First-principles data

r2SCAN gives a regular Si–Si bond carrying 2 additional H atoms, near the SiO2/Si-strained Si0.5Ge0.5(001) interface (at a depth of 1.6 Å in the Si0.5Ge0.5 from interface 1) (remark: one site in one model; its depth differs with its charge; this method missed its lab check) a Si-H bond length (charge state 0) of 1.488 Å, a harmonic Si-H stretch wavenumber (charge state 0) of 2165 cm-1, an anharmonic Si-H stretch wavenumber (charge state 0) of 2088 cm-1, a harmonic Si-D stretch wavenumber (charge state 0) of 1558 cm-1 and an anharmonic Si-D stretch wavenumber (charge state 0) of 1518 cm-1. r2SCAN gives V_O+H near the SiO2/4H-SiC polar-face interfaces (3.1 Å into a-SiO2 from interface 1 (a-SiO2 on Si-face (0001) 4H-SiC)) (remark: one site in one model; this method missed its lab check) a Si-H bond length (charge state +1) of 1.460 Å, a harmonic Si-H stretch wavenumber (charge state +1) of 2353 cm-1, an anharmonic Si-H stretch wavenumber (charge state +1) of 2293 cm-1, a harmonic Si-D stretch wavenumber (charge state +1) of 1693 cm-1 and an anharmonic Si-D stretch wavenumber (charge state +1) of 1662 cm-1. r2SCAN predicts that N on Si's site with added H near the interface of pseudomorphic Si0.75Ge0.25 on Si(001) (at a depth of 7.9 Å in the Si0.75Ge0.25 from interface 1) (remark: one site in one model; the passivant doesn't stay bonded at the defect; this method missed its lab check) has a Si-H bond length (charge state 0) of 1.474 Å, a harmonic Si-H stretch wavenumber (charge state 0) of 2239 cm-1, an anharmonic Si-H stretch wavenumber (charge state 0) of 2138 cm-1, a harmonic Si-D stretch wavenumber (charge state 0) of 1611 cm-1 and an anharmonic Si-D stretch wavenumber (charge state 0) of 1560 cm-1. r2SCAN gives a Si dangling bond with O_3 back-bonding and an added H, near the SiO2-on-Si(110) interface of model 2 (within non-crystalline SiO2, 3.5 Å from interface no. 1) (remark: one site in one model; this method missed its lab check) a Si-H bond length (charge state 0) of 1.453 Å, a harmonic Si-H stretch wavenumber (charge state 0) of 2411 cm-1, an anharmonic Si-H stretch wavenumber (charge state 0) of 2356 cm-1, a harmonic Si-D stretch wavenumber (charge state 0) of 1735 cm-1 and an anharmonic Si-D stretch wavenumber (charge state 0) of 1706 cm-1. r2SCAN predicts that a regular Si-Si bond with added H and OH near the interface of Si4O5N2 on Si(001) (0.1 Å into the amorphous Si4O5N2 from interface 2) (remark: one site in one model; its depth differs with its charge; this method missed its lab check) has a Si-H bond length (charge state 0) of 1.452 Å, a harmonic Si-H stretch wavenumber (charge state 0) of 2445 cm-1, an anharmonic Si-H stretch wavenumber (charge state 0) of 2395 cm-1, a harmonic Si-D stretch wavenumber (charge state 0) of 1759 cm-1 and an anharmonic Si-D stretch wavenumber (charge state 0) of 1733 cm-1.